* (001)-oriented MoW2 surface (Cmcm), 4.5 Å thick layer: GGA-PBEsol (remark: doubtful) density of electronic states g(E) within roughly 0.2 eV on either side of the Fermi level 0.947 states/eV per atom
* AlZnIr2, (110) surface slab, t ≈ 13 Å, outermost Ir atoms replaced with Co: HISS (remark: doubtful) density of electronic states g(E) within roughly 0.2 eV on either side of the Fermi level 0.247 states/eV per atom